First-principles data

KRuO3 in R-3m, No. 166, Fe_Ru center, 1 out of 8 | DFT-r2SCAN (remark: doubtful) | substitution energy E_sub: -0.40 eV
SrAg2GeS4 in I222, No. 23, Na_Ag center, 1 out of 8 | r2SCAN+D3(BJ) | substitution energy E_sub: -1.88 eV
Sc2Ni4GaGe3 in P-4m2, No. 115, Sn_Ga center, 1 out of 4 | rVV10 (remark: doubtful: it includes the strain energy of another functional's geometry) | substitution energy E_sub: 0.83 eV
RbK2TlCl4 in P2/m, No. 10, Se_Cl center (next to 3 K, 1 Rb and 2 Tl), 1 out of 16 | DFT-PBEsol | substitution energy E_sub: 2.97 eV
Cu3SbSe4 in P-43m, No. 215, Bi_Se center, 1 out of 16 | PET-MAD-S 1.6 (machine-learned potential) | substitution energy E_sub: 1.01 eV
Pd3InAs in P1, No. 1, Ge_In center (site 1 of 2), 1 out of 6 | DFT-PBEsol | substitution energy E_sub: 0.07 eV
ilmenite-type MgGeO3 in R-3, No. 148, Pb_Mg center, 1 out of 8 | DFT-r2SCAN | substitution energy E_sub: 6.20 eV
Cd3HgTe4 in I-42m, No. 121, Sb_Te center, 1 out of 16 | DFT-r2SCAN | substitution energy E_sub: 1.52 eV
In3Ga2AlSb6 in P-4m2, B substituting for Ga, 1 in 4 | DFT-PBEsol | substitution energy E_sub: 1.93 eV
Pt9ZnIn2 in P4/mmm, No. 123, Ag_In center, 1 out of 4 | DFT-PBEsol | substitution energy E_sub: 1.81 eV
ZrAgZn2 in P4/mmm, Na substituting for Zr, 1 in 8 | DFT-PBEsol | substitution energy E_sub: 1.66 eV
NbPdCu4 in F-43m, No. 216, Mo_Nb center, 1 out of 4 | optB88-vdW (remark: doubtful: it includes the strain energy of another functional's geometry) | substitution energy E_sub: 1.38 eV
NbWV2O8 in Cm, No. 8, F_O center (site 4 of 8), 1 out of 24 | DFT-HSE06 (remark: doubtful: it includes the strain energy of another functional's geometry) | substitution energy E_sub: 0.03 eV
Cd5Hg3Se2Te6 in Pmm2, No. 25, Sb_Te center (site 2 of 4), 1 out of 12 | PET-OMat-S (machine-learned potential) | substitution energy E_sub: 1.26 eV
CdZn2S3 in Imm2, No. 44, Ga_Cd center, 1 out of 5 | PET-OMAD-S (machine-learned potential) | substitution energy E_sub: 0.53 eV
In3Al5P6As2 in Pm, No. 6, Pb_In center (site 2 of 3), 1 out of 6 | DFT-HSE06 (remark: doubtful: it includes the strain energy of another functional's geometry) | substitution energy E_sub: 1.91 eV